Simulation summary

[r2SCAN+rVV10] Si0.5Ge0.5(100) fully covered by OH–Si–Ge–H dimers, with the adsorbates on alternating sides of the row, etch step (*Ge)2(*GeH)Si(OH) + HF(g) → (*Ge)2(*GeH)SiF + H2O(g) (HF replacing OH), reacting Si: initial d(Si-O) = 1.66 Å, d(Si-Ge) = 2.39, 2.39, 2.46 Å, 1.66 Å bond broken, 1.22 nm² supercell (remark: its k-points omit Γ, so the gap may be too wide; one random arrangement of the alloy): E_HOMO − E_vac of the slab before reaction = -4.73 eV, vacuum-referenced lowest unoccupied eigenvalue of the slab prior to the step = -3.24 eV, highest occupied eigenvalue of the reacted slab, referenced to the vacuum level, with no gas-phase products present = -4.96 eV
[HSE06//r2SCAN+rVV10] initially bare diamond(100), with symmetric dimers (2×1), after adsorbing 23.7 H per nm², 1.01 nm² cell (remark: a rebuilt layer, which a real surface needn't reach; r2SCAN+rVV10 missed its lab check on level shifts; r2SCAN+rVV10's magnetism here may be an artefact): VBM position of the slab on the absolute vacuum scale = -4.66 eV, E_LUMO − E_vac of the slab = -0.59 eV
[HSE06//r2SCAN+rVV10] surface obtained by adsorbing 0.9 HCl per nm² on the bare (101) face of anatase TiO2, A = 1.16 nm² per surface cell: VBM position of the slab on the absolute vacuum scale = -8.44 eV, E_LUMO − E_vac of the slab = -4.88 eV
[r2SCAN+rVV10] Si(111):H, one H on each top Si atom, after substituting Br for 7.8 H per nm², A = 1.15 nm² per surface cell (remark: this method missed its lab check on level shifts): VBM position of the slab on the absolute vacuum scale = -5.58 eV, E_LUMO − E_vac of the slab = -4.42 eV
[r2SCAN+rVV10] bare monoclinic ZrO2(001), etch step HF(g) → F (on 1 Zr) + H (on 1 O) (HF splitting its H-F bond, starting over Zr and O), 1.07 nm² cell (remark: the surface is metastable, as it has a lower form): E_HOMO − E_vac of the slab before reaction = -7.34 eV, vacuum-referenced lowest unoccupied eigenvalue of the slab prior to the step = -3.37 eV, out-of-plane dipole change per cell with the reaction products still adsorbed (relative to the surface before reaction, positive outwards) = -0.16 e Å
[r2SCAN+rVV10] SiO2 (amorphous, OH coverage 4.1 nm⁻²), reaction O-H* + SiH(NMe2)3 → O-Si(NMe2)3* + H2 (first ligand exchange), lateral cell size 1.45 nm² (remark: one patch of a glass that a learned potential made): E_HOMO (slab, vs. vacuum, after reaction, any gas product removed) = -5.28 eV, slab ε_LUMO referenced to the vacuum level (after the step, any evolved gas removed) = -1.39 eV, reaction-induced change in the cell's outward surface dipole, with any gaseous byproduct removed, relative to the surface before the step = 0.42 e Å
[r2SCAN+rVV10] Ge(100) slab with F surface coverage of 1.6 atoms per square nanometre, built from the bare p(2×2) surface with buckled dimers, A = 1.28 nm² per surface cell (remark: this method missed its lab check on level shifts): VBM position of the slab on the absolute vacuum scale = -5.55 eV, E_LUMO − E_vac of the slab = -5.05 eV
[r2SCAN+rVV10] pristine InP(110), reaction H2S(g) → SH* + H* (dissociative adsorption; SH goes to the In atom and H to the P atom) at two bonded surface atoms (bare In and bare P), lateral cell size 1.47 nm² (remark: its k-points omit Γ, so the gap may be too wide): E_HOMO − E_vac of the slab before the reaction step = -5.61 eV, lowest unoccupied eigenvalue of the slab prior to the step (E_vac = 0) = -3.66 eV
[HSE06//r2SCAN+rVV10] F-modified α-Al2O3(0001) with 15.3 nm⁻² bridge-bonded F, after 2:1 F-for-O substitution of 2.2 O nm⁻², A = 1.37 nm² per surface cell (remark: a rebuilt layer, which a real surface needn't reach): VBM position of the slab on the absolute vacuum scale = -9.97 eV, E_LUMO − E_vac of the slab = -2.20 eV
[r2SCAN+rVV10] bare wurtzite ZnO(10-10), etch step COF2(g) → COF (on 1 O and 1 Zn) + F (on 2 Zn) (COF2 breaking its C-F bond), 1.34 nm² cell: E_HOMO − E_vac of the slab before reaction = -5.91 eV, vacuum-referenced lowest unoccupied eigenvalue of the slab prior to the step = -4.68 eV, out-of-plane dipole change per cell with the reaction products still adsorbed (relative to the surface before reaction, positive outwards) = -0.23 e Å
[r2SCAN+rVV10] NH2/NH-terminated β-Si3N4(0001) (6.0 NH2/nm², 6.0 NH/nm²), etch step (*N)2(*NH)Si(OH) + HCl(g) → (*N)2(*NH)SiCl + H2O(g) (HCl replacing OH), 1.50 nm² slab model: highest occupied eigenvalue of the reacted slab, referenced to the vacuum level, with no gas-phase products present = -4.51 eV, position of the slab's lowest empty electronic level after the step and loss of any gaseous product (vacuum level set to zero) = -0.60 eV, Δμ per cell along the outward normal (final minus initial surface, any gaseous product removed) = -0.02 e Å
[r2SCAN+rVV10] hydroxylated m-HfO2(-111) with 2.3 terminal and 2.3 bridging OH/nm², A = 1.31 nm² per surface cell: VBM position of the slab on the absolute vacuum scale = -7.01 eV, E_LUMO − E_vac of the slab = -2.14 eV
[r2SCAN+rVV10] H-covered 4H-SiC(0001), reaction NH2(g) + H* → NH3(g) (abstraction by a radical) at a surface Si atom, 0.98 nm² cell (remark: its k-points omit Γ, so the gap may be too wide): E_HOMO − E_vac of the slab before the reaction step = -6.17 eV, lowest unoccupied eigenvalue of the slab prior to the step (E_vac = 0) = -3.02 eV, E_HOMO (slab, vs. vacuum, after reaction, any gas product removed) = -5.32 eV
[r2SCAN+rVV10] bare surface of amorphous InGaZnO4, reaction BCl3 → BCl2* + Cl* (dissociative adsorption), lateral cell size 1.16 nm² (remark: one patch of a glass that a learned potential made): E_HOMO − E_vac of the slab before the reaction step = -7.24 eV, lowest unoccupied eigenvalue of the slab prior to the step (E_vac = 0) = -5.32 eV, change in the cell's outward dipole (with the products adsorbed, from the surface before the step) = -0.10 e Å
[r2SCAN+rVV10] (OH + H)/GaN(10-10) (1 OH per top Ga site, 1 H per top N site), etch step *Ga + *OH + HF(g) + H2O(g) → *Ga-F + H2O(g) + H2O(g) (HF turning OH into H2O, with H2O as the proton's relay), 0.99 nm² slab model: E_HOMO − E_vac of the slab before reaction = -6.52 eV, vacuum-referenced lowest unoccupied eigenvalue of the slab prior to the step = -3.64 eV, Δμ_z per cell (TS − initial surface, z pointing out of the surface) = 0.24 e Å
[r2SCAN+rVV10] H-passivated GaP(001) 2×2 surface, reaction InCH3(g) → InCH3* (adsorption of a growth species), one H on each dimer, 1.18 nm² cell (remark: its k-points omit Γ, so the gap may be too wide): highest occupied level of the slab (before adsorption, relative to vacuum) = -5.05 eV, lowest unoccupied level of the slab (before adsorption, relative to vacuum) = -3.16 eV, highest occupied level of the slab (with the molecule adsorbed, relative to vacuum) = -4.81 eV, lowest unoccupied level of the slab (with the molecule adsorbed, relative to vacuum) = -3.22 eV
[r2SCAN+rVV10] (10-10) face of AlN with one F adsorbed on each topmost Al site and one H on each topmost N site, etch step *AlF + *NH + HCl(g) → *AlF-Cl + *NH-H (HCl splitting its H-Cl bond over AlF and NH), 0.93 nm² slab model: E_HOMO − E_vac of the slab before reaction = -8.55 eV, vacuum-referenced lowest unoccupied eigenvalue of the slab prior to the step = -3.28 eV, Δμ_z per cell (TS − initial surface, z pointing out of the surface) = -0.07 e Å